Calculated properties

We ran DFT-r2SCAN on diffusion of the pair of substitutional Cu and a vacancy on Al sites along the Σ5 (310)[001] symmetric tilt grain boundary in CsCl-type IrAl (remark: not checked against measurements) and found that its segregation energy from the same defect in bulk IrAl (negative if bound) is 0.63 eV.